Computed values

According to r²SCAN+rVV10, the band of the scissor of OH2 bonded to Zr (3 modes per cell) on hydroxylated monoclinic ZrO2(-111), with 2.3 terminal OH, 2.3 bridging OH and 2.3 H2O per nm² (1.3 nm² cell) (remark: not checked against measurements) has an infrared intensity (per cell, field normal to the surface) of 11 km/mol.

At the B2GP-PLYP-D3(BJ)//ωB97X-D3(BJ) level, the gas-phase dissociative electron attachment e⁻ + Si(OMe)3(OCH2CF3) → Si(OMe)2(OCH2CF3) + OCH3⁻ (remark: not checked against measurements) shows a thermochemical threshold energy at 0 K of 3.84 eV.

At the harmonic transition-state theory on optB88-vdW//rev-vdW-DF2 level, the reaction HCOOH* → HCO* + OH* on Mo(110) precovered with 1.7 PhEt per nm² (1.75 nm² cell, PhEt: ethylbenzene) (remark: the same calculation in rev-vdW-DF2 missed its lab check on clean surfaces' barriers; the search may have missed a lower arrangement of the layer) shows a log10 of the forward rate constant in s⁻¹ (200 °C) of 10.0, a log10 of the forward rate constant in s⁻¹ (300 °C) of 10.6, a log10 of the forward rate constant in s⁻¹ (400 °C) of 11.1 and a log10 of the backward rate constant in s⁻¹ (300 °C, per site at unit coverages) of -1.9.

At the DFT-r2SCAN level, an In atom (with a share of the trapped electrons; neighbours O at 2.06, 2.23, 2.24 and 2.26 Å; nearest metal Zn at 2.73 Å; 4.39 Å from the defect) at interstitial H (charge -1; as a hydroxyl; nearest metals Zn at 2.4 Å, Zn at 2.5 Å, In at 2.5 Å, In at 2.6 Å and In at 2.7 Å) in amorphous In-Zn-O with In:Zn = 1:1 (remark: not checked against measurements; a learned potential made the glass; it may ionize in a larger cell; metals trap two of the electrons, and in HSE06 such forms are almost never as stable as charge +1; includes a lasting rearrangement of the glass; without the cell's charged background, about 0.2 eV higher per unit of positive charge; with the core hole its sign may differ) shows an initial-state In 1s binding-energy shift (relative to its element's mean in the defect-free film) of -0.01 eV and an initial-state In 1s binding-energy shift (relative to the same atom without the defect) of 0.13 eV.

According to B2GP-PLYP-D3(BJ)//ωB97X-D3(BJ), the gas-phase ion-pair formation e⁻ + RuBr2(CO)2 → RuBr(CO)2⁺ + Br⁻ + e⁻ (remark: not checked against measurements) has a thermochemical threshold energy at 0 K of 7.97 eV.

According to DFT-HSE06, interstitial hydrogen in amorphous In2O3 (180-atom sample no. 1, Fermi level at the conduction band minimum, against ½H2) (remark: a learned potential made the glass; the activation energy is too high, to judge by measurements) has a lowest formation energy plus long-range migration barrier (charge +1) of -0.41 eV.

At the ωB97M-V without VV10//ωB97X-D3(BJ) level, gaseous Co(OMe)2 (name: dimethoxocobalt) shows a dipole moment of 0.01 D.

According to r²SCAN+rVV10, the reaction O-H* + AlMe2(OiPr) → O-AlMe(OiPr)* + CH4 (first ligand exchange) on a-SiO2 surface, OH coverage 4.1 nm⁻² (1.45 nm² cell) (remark: one patch of a glass that a learned potential made; the reference surface relaxed to a lower form) has a zero-point correction to the activation barrier (from the adsorbed state) of -0.05 eV, a zero-point correction to the transition-state energy (relative to the separated reactants) of -0.06 eV, a zero-point correction to the adsorption energy before reaction of -0.01 eV and a zero-point correction to the reaction energy (from the separated reactants to the separated products) of 0.03 eV.

According to r²SCAN on r²SCAN+rVV10 geometries, one H2 molecule in AlN in the amorphous state (at one cell's lowest site, centred 2.25 Å from the nearest atom of the undisturbed glass, closest contact H to N 2.01 Å) (remark: not checked against measurements; a learned potential made the glass; for the intact gas, which may also react with the glass) has a solution energy (from the free gas, negative if bound) of 0.69 eV.

At the rev-vdW-DF2 level, the band of the umbrella of SiH3 bonded to Ge (one mode per cell) at the reacting site after the step SiH4(g) → SiH3* + H* (at the two atoms of one dimer (bare Si and bare Ge)) on otherwise H-terminated Si(001)-2×1 (2.4 nm² cell) (remark: not checked against measurements; the product may have lower forms) shows an infrared intensity (per cell, field normal to the surface) of 130 km/mol.

According to HISS, self-trapped holes (a peroxide at charge +2) in amorphous In-Zn oxide (In:Zn = 5:1) (on atoms within a few Å of an O site at the top of the valence band, originally bonded to Zn at 1.90 Å, In at 2.09 Å, In at 2.22 Å) (remark: a learned potential made the glass; not checked against measurements, and a related check on crystals missed; a single hole may be bound too weakly; one site in one model) has a transition level below conduction band (+2/+1) of 0.93 eV, a transition level below conduction band (+1/0) of 1.94 eV, a transition level above valence band (+2/+1) of 2.00 eV and a transition level above valence band (+1/0) of 0.99 eV.

According to LAK on r²SCAN geometries, a Zn atom (bonded to 4 O; 3.72 Å from the defect) at an O vacancy holding one H (charge +1; as H on metal; the missing O was bonded to 2 In and 2 Zn; nearest metals In at 1.9 Å, Zn at 1.9 Å, In at 2.4 Å, Zn at 2.4 Å and Zn at 3.7 Å) in amorphous indium gallium zinc oxide with an atomic ratio of In:Ga:Zn = 2:1:3 (remark: such values missed their lab check; a learned potential made the glass) has a quadrupole coupling C_Q of ⁶⁷Zn of 20.4 MHz.

According to HISS, a Ga(i) center in β-gallium(III) oxide (net spin 1 μB at charge +2 and 0 μB at charge +1) (remark: one charge is never the lowest (negative U); the host also self-traps holes; such values missed their lab check) has a vertical emission energy if radiative (hole capture at charge +1) of 2.74 eV.

At the LAK on r²SCAN geometries level, an O atom (bonded to 2 In and 1 Zn at 1.94 to 2.07 Å) in amorphous InGaZnO4 of low density (5.53 g/cm³) (defect-free, quenched sample 5) (remark: such values missed their lab check; a learned potential made the glass) shows a quadrupole coupling C_Q of ¹⁷O of 4.33 MHz.

At the transition-state theory on r²SCAN+rVV10 level, the reaction Si-O + HF → Si-F + H-O of one molecule with one Si-O bond in porous methylated silica glass (SiCOH) containing two CH3 groups per three Si (modeled by Si27C18O45H54) (at one 1.62 Å bond picked as typical, with the attacked Si bonded to 3 O and 1 C, and the leaving O to 2 Si at an angle of 141° to the bond) (remark: not checked against measurements; the glass is a bond-switching model; may be several orders of magnitude too high; no tunnelling or back reaction) shows a log10 of the rate constant in s⁻¹ (once the molecule is beside the bond, 25 °C) of -9.5 and a log10 of the rate per bond in s⁻¹ (in equilibrium with the gas at 1 bar, 25 °C) of -9.9.

At the HSE06 + Boltzmann transport with a constant mean free path level, monoclinic tantalum trisulfide (r2SCAN structure, axes b < a < c) (remark: the same calculation in r2SCAN missed its lab check; without dispersion, so weakly bound layers or chains may lie too far apart; a component's sign depends on the scattering that is assumed; so anisotropic that a polycrystal's value can lie far from the mean; numerically unsure, as it hardly conducts in one direction) shows an ordinary weak-field Hall coefficient at 295 K (negative if electron-like) (averaged over directions) of -28.7 ×10⁻¹⁰ m³/C.